Q: What does r2SCAN meta-GGA give for an O atom (bonded to 3 In and 1 Ga; to 2 In and 1 Ga without the defect; 3.96 Å from the defect) at interstitial H (charge -1; as a hydroxyl; nearest metals Ga at 2.3 Å, Ga at 2.5 Å, In at 2.6 Å, In at 3.1 Å and In at 3.2 Å) in amorphous oxide with a metal composition of In:Ga:Zn = 3:2:1 (remark: not checked against measurements; a learned potential made the glass; metals trap two of the electrons, and in HSE06 such forms are almost never as stable as charge +1; includes a lasting rearrangement of the glass; without the cell's charged background, about 0.2 eV higher per unit of positive charge; with the core hole its sign may differ)?
A: The initial-state O 1s core-level shift (CLS) from the mean O binding energy in the defect-free film is -0.11 eV and the defect-induced initial-state shift in the O 1s binding energy of the same atom is 0.53 eV.

Q: What does DD-r2SCAN give for Si on Ga's site next to a vacancy of Ga in wurtzite GaN (P63mc) (in its lowest form at each charge) (remark: not checked against measurements)?
A: The lowest eigenvalue of the elastic dipole tensor in charge state -2, with the Fermi level at the VBM (positive for lattice expansion) is -5.4 eV, the elastic dipole tensor, middle principal component, q = -2, E_F at VBM, positive if the defect expands the lattice is -1.6 eV and the largest principal elastic dipole component, q = -2, Fermi level referenced to and set at the VBM (positive sign for lattice dilation) is -1.6 eV.

Q: What does harmonic transition-state theory on r2SCAN+rVV10//rev-vdW-DF2 give for the reaction Co(tmeda)Cl₂* + SiH₃* → Co(tmeda)Cl* + SiH₃Cl* on Si-terminated CoSi₂(111) (tmeda: tetramethylethylenediamine) (remark: the same calculation in rev-vdW-DF2 missed its lab check on barriers; only an estimate, as no saddle converged)?
A: The log10 of the forward rate constant in s⁻¹ at 200 °C, per site at unit coverages is 3.5, the log10 of the forward rate constant in s⁻¹ at 300 °C, per site at unit coverages is 5.3 and the log10 of the forward rate constant in s⁻¹ at 400 °C, per site at unit coverages is 6.7.

Q: What does r2SCAN ΔSCF give for a Ga atom (with a share of the trapped electrons; neighbours O at 1.91, 1.93, 1.93 and 2.32 Å; nearest metal Ga at 2.59 Å; 1.78 Å from the defect) at an O vacancy (charge 0; the missing O was bonded to 3 Ga and 1 Zn; nearest metals Ga at 1.4 Å, Ga at 1.8 Å, Ga at 2.4 Å, Zn at 2.5 Å and Ga at 3.7 Å) in amorphous oxide with a metal composition of In:Ga:Zn = 1:4:1 (remark: not checked against measurements; a learned potential made the glass)?
A: The gallium 2p core-level binding energy minus its mean value in the film without defects is -0.76 eV.